| Compound | Symmetry | System | Method | Remark | Result |
|---|---|---|---|---|---|
| I41/amd Sn(100) on F-43m ZnSe(110) | - | - | r2SCAN+rVV10 | this method failed a lab check: work of separation | ideal work of separation (W_sep) 0.408 J/m² |
| ZrC on InP(110) | - | - | r2SCAN with HSE06 band edges | this method failed a lab check: a barrier's change between two contacts on one III–V crystal; this method failed a lab check: a barrier's change between two nitrides or other such compounds on Si or Ge | φBn 0.170 eV; φBp 1.17 eV |
| film of Cr3C2(001) on SnO2(100) | - | - | r2SCAN+rVV10 | this method failed a lab check: work of separation | ideal work of separation (W_sep) 3.16 J/m² |
| Sr2GaSbO6 | I4/m | - | DFT (r2SCAN) | - | average volume per atom 12.2 Å³ per atom |
| film of MgSc2S4(110) on rhombohedral GeTe(11-20) | - | - | r2SCAN+rVV10 | - | ideal work of separation (W_sep) 0.565 J/m²; smallest cross-interface atomic separation 2.48 Å; dipole-induced potential shift at the interface -0.264 eV |
| WSSe on PtSSe | - | - | r2SCAN+rVV10 with HSE06 band edges | this method failed a lab check: barrier for holes | band offset VBM(bottom layer) − VBM(top layer) -0.744 eV |
| NaF(100) on top of HgCdTe2(100) [zincblende (110)], fit 3 | - | - | r2SCAN+rVV10 with HSE06 band edges | - | band offset VBM(film) − VBM(substrate) -4.60 eV; band offset CBM(film) − CBM(substrate) 3.80 eV |
| LuYO3 | #194 | - | DFT (r2SCAN) | - | shear modulus of elasticity 67 GPa; elastic modulus (E) 176 GPa |
| SrF2(111) on top of KAgO(110) | - | - | r2SCAN+rVV10 with HSE06 band edges | - | band offset VBM(film) − VBM(substrate) -4.57 eV; band offset CBM(film) − CBM(substrate) 1.54 eV |
| SiSn (Sn content 6.25%)/Si heterojunction, coherently strained to (001)-oriented Si0.875Ge0.125 | - | - | HSE06 with spin–orbit coupling | - | band offset CBM(second layer) − CBM(first layer) -0.0593 eV; band offset VBM(first layer) − VBM(second layer) 0.199 eV; computed bandgap of the first layer 0.907 eV; computed bandgap of the second layer 1.05 eV |
| P-421c Pd4Se(001) on C2/m Y2Si2O7(110) | - | - | r2SCAN+rVV10 with HSE06 band edges | this method failed a lab check: a barrier's change between two metals on one substrate | φBn 3.06 eV; φBp 3.56 eV |
| Ca4Ag4Bi2O9 | #147 | NM calculation | DFT (r2SCAN) | - | density 6.31 g/cm^3; atomisation energy per atom 4.32 eV per atom; Fermi-level density of states 0.106 per eV per atom |